Simulation summary

Q: What does harmonic transition-state theory on optB88-vdW//rev-vdW-DF2 give for MoO(CH<sub>3</sub>)Cl<sub>2</sub>* → Mo(CH<sub>3</sub>)Cl<sub>2</sub>* + O* on Mo(110) (remark: the same calculation in rev-vdW-DF2 missed its lab check on barriers; a bond is so stretched that an adsorbate may be little more than its pieces; an earlier saddle may be higher; further bonds break past the saddle)?
A: The lg(k<sub>fwd</sub>/s⁻¹) at 200 °C is 11.9, the lg(k<sub>fwd</sub>/s⁻¹) at 300 °C is 12.1 and the lg(k<sub>fwd</sub>/s⁻¹) at 400 °C is 12.2.

Task: estimate the harmonic transition-state theory on RPBE//rev-vdW-DF2 result for the reaction CH2C(C)CH* + O* → CH2C(C)C* + OH* on Ru(10-15).
Answer: log10 k<sub>fwd</sub> (s⁻¹ per site, unit coverages) at 200 °C -3.9, log10 k<sub>fwd</sub> (s⁻¹ per site, unit coverages) at 300 °C -0.9, log10 k<sub>fwd</sub> (s⁻¹ per site, unit coverages) at 400 °C 1.3 and common logarithm of the rate constant of the back reaction in s⁻¹ per site, at 300 °C and unit coverages 1.4

Task: estimate the harmonic transition-state theory on RPBE//rev-vdW-DF2 result for the surface reaction CH<sub>2</sub>CCHC_ads → CH<sub>2</sub>C_ads + CHC_ads over Ir(111).
Answer: lg(k<sub>fwd</sub>/s⁻¹) at 200 °C -1.1, lg(k<sub>fwd</sub>/s⁻¹) at 300 °C 1.5, lg(k<sub>fwd</sub>/s⁻¹) at 400 °C 3.4 and common logarithm of the rate constant of the back reaction in s⁻¹ per site, at 300 °C and unit coverages 2.3

Q: What does harmonic transition-state theory on optB88-vdW//rev-vdW-DF2 give for CH<sub>2</sub>NC(CH<sub>3</sub>)NC* → CHNC(CH<sub>3</sub>)NC* + H* on Rh(111) (remark: the same calculation in rev-vdW-DF2 missed its lab check on barriers)?
A: The lg(k<sub>fwd</sub>/s⁻¹) at 200 °C is 9.3, the lg(k<sub>fwd</sub>/s⁻¹) at 300 °C is 9.9, the lg(k<sub>fwd</sub>/s⁻¹) at 400 °C is 10.4 and the common logarithm of the rate constant of the back reaction in s⁻¹ per site, at 300 °C and unit coverages is 7.1.